DFT results

With LDA, we obtain for a SrHfPt(100) slab [P4/nmm] (11.7 Å slab) (remark: doubtful: it includes the strain energy of another functional's geometry) a surface energy of 1.47 J/m². With r2SCAN, we obtain for the point defect V_Se^{0} (next to 2 Cd and 2 Mg) in MgCd4S3Se2 [P1] (vs. pure elements, 30 atoms/cell) a formation energy of 3.55 eV. With HISS, we obtain for Y2Te3 [Fddd] a calculated smallest direct gap of 1.562 eV. With r2SCAN, we obtain for Hf substituting for Nb (next to 13 Nb and 1 Pd) in Nb2Pd [P4/nmm] (1 in 16) a substitution energy of 0.37 eV. Calculations on an In2Ga3As3Sb2(010) slab [Cm] (4.2 Å slab) with vdW-DF2 yield an ionization potential of 5.21 eV. Calculations on the point defect Hf_Zr (site 2 of 3) in Zr3TiSb2As2 [P3m1] (1 out of 12) with HSE06 yield a substitution energy of 0.41 eV. With r2SCAN+rVV10, we obtain for a Cs2ThI6(10-10) slab [P-3m1] (14.5 Å slab) an electron affinity of 2.32 eV. With PBEsol, we obtain for a MoRu2Ni2(110) slab [I4mm] (7.4 Å slab) a work function of 4.86 eV. With r2SCAN, we obtain for the point defect Ba_Rb in Cs4RbCuO2Se [P4/mmm] (1 out of 4) a substitution energy of -0.56 eV. With PBEsol, we obtain for Li3CeBi2 [P-3m1] a largest spin moment on one atom of 0.936 μB. Calculations on IrP2 [P21/c] with r2SCAN+D3(BJ)-ATM yield a volume of 15.1 Å³ per atom. Calculations on MnFe2Ge [I4/mmm] with PET-OMat-S (machine-learned potential) yield a volume of 11.5 Å³ per atom. With HSE06+D3, we obtain for a sheet of Bi2S2Te [R-3m] (3 layers) a calculated band gap of 1.87 eV. With r2SCAN, we obtain for a neutral Ca-on-Ba antisite in Ba2CaAu3Sn4 [P-4m2] (30-atom cell) a mean outward shift of the defect site's first shell of neighbours of -0.040 Å and a largest shift of a host atom of 0.283 Å. Calculations on a FeHgO(100) slab [C2/m] (4.3 Å slab) with PBEsol (remark: doubtful) yield a density of states within about 0.2 eV of the Fermi level of 0.626 states/eV per atom. With HSE06, we obtain for the (11-20) surface of RuNiCu2 [R3m] (6.4 Å film) a spin polarisation near the Fermi level of -16.36 % and a largest spin moment on one atom of 1.192 μB.